According to r²SCAN, orthorhombic La₂Au₃Ge (Pmm2) has a Ge 4s electron count per atom (filled states) of 1.5, an occupied Ge 4s band center relative to the Fermi level of -8.65 eV, a Ge 4p electron count per atom (filled states) of 3.0 and an occupied Ge 4p band center relative to the Fermi level of -2.62 eV.
According to r²SCAN, tetragonal Hf₂TiPdN (P4/mmm) has an electric field gradient Vzz at Hf of -27.9 ×10²¹ V/m², a Hf quadrupolar asymmetry parameter ηQ of 0.11, an abs(CQ) for Hf of 2272 MHz, a highest ν_NQR(Hf) of 486 MHz, an electric field gradient Vzz at Ti of -9.61 ×10²¹ V/m² and a Ti quadrupolar asymmetry parameter ηQ of 0.00.
According to r2SCAN+rVV10, Li2CeBr6 (P-31c) has a NN Li–Br separation of 2.74 Å and a NN Ce–Br separation of 2.78 Å.
According to r²SCAN, tetragonal Pt₇GaGe₂Bi₂ (I4/mmm) has an abs(CQ) for Bi of 63.6 MHz and a highest ν_NQR(Bi) of 10.6 MHz.
According to HSE, rhombohedral Bi₂ZnMnO₆ (R3) has a calculated minimum vertical gap between the valence and conduction bands of 2.67 eV and a calculated band gap with SOC of 2.50 eV.
At the r²SCAN level, Hf4ZrMnSb2 (I4/mcm) shows a magnetic moment per atom of 0.22 Bohr magnetons per atom.
At the r²SCAN level, tetragonal TiGa₂Al (I4/mmm) shows an unscreened plasma energy of the conduction electrons of 4.58 eV, a smallest principal Drude plasma energy ħω_p of 4.43 eV, a ħω of the lowest plasmon of 15.98 eV, a total solar absorptance of an opaque surface of 48 %, a visible light transmission (VLT) through a 10 nm film of 18 % and a bandwidth of hyperbolic dispersion of 0.00 eV.
According to r²SCAN, Rb3IrH6 (Fm-3m) has an electric field gradient Vzz at Ir of 0.00 ×10²¹ V/m², an electric field gradient Vzz at H of 1.37 ×10²¹ V/m², a H quadrupolar asymmetry parameter ηQ of 0.00, an abs(CQ) for H of 0.095 MHz and a highest ν_NQR(H) of 0.071 MHz.
According to r²SCAN, tetragonal Pt₁₂In₃Ga (P4/mmm) has a ρ × λ (worst axis) of 15.2 ×10⁻¹⁶ Ω m².
According to r²SCAN, CaLaPd5Ga2 (P4/mmm) has a Ga 4s electron count per atom (filled states) of 1.2, an occupied Ga 4s band center relative to the Fermi level of -6.99 eV, a Ga 4p electron count per atom (filled states) of 2.4 and an occupied Ga 4p band center relative to the Fermi level of -2.87 eV.
According to r²SCAN, Fe2NiRh9 (P4/mmm) has a magnetic moment per atom of 0.00 Bohr magnetons per atom.
According to r2SCAN+rVV10, the 155Gd Mössbauer spectrum of PbGdAuTe3 (Cmcm) has a Gd IS (vs. SmPd₃ source) of 0.60 mm/s, a gadolinium nuclear quadrupole coupling e²Qq of -2.79 mm/s, an electric field gradient Vzz at Gd of -6.33 ×10²¹ V/m² and a Gd quadrupolar asymmetry parameter ηQ of 0.55.
At the r²SCAN level, tetragonal CrRuZn₂ (P4mm) (remark: metallic, and in good metals electrons carry most of the heat) shows a ratio of bulk to shear moduli (K/G) of 2.06, a longitudinal sound velocity vL of 5.27 km/s, a shear wave velocity of 2.86 km/s, an average acoustic velocity of 3.20 km/s, a Debye temperature θD of 400 K and a minimum lattice contribution to the thermal conductivity of 1.1 W/(m·K).
At the r2SCAN+U level, monoclinic Sr₆FeRu₂O₁₂ (C2/m) shows a magnetic moment per atom of 0.48 Bohr magnetons per atom.
According to r²SCAN, Cd6Si6O17(OH)2 (P-1) has a NN H–O separation of 0.97 Å, a NN Si–O separation of 1.60 Å and a NN Cd–O separation of 2.26 Å.
At the r²SCAN level, TaVMoFe (F-43m) shows a color coordinate L* of 80, a colour parameter a* of 3, a CIE b* of 1 and a chroma C* of 3.